Calculated properties

Mn at the Σ3 (111)[1-10] symmetric tilt grain boundary in bcc Mo, one solute atom per 0.69 nm²
functional: DFT (r2SCAN)
remark: this method missed its lab check
segregation energy from a substitutional site in bulk Mo (negative if bound) (most stable site): -0.56 eV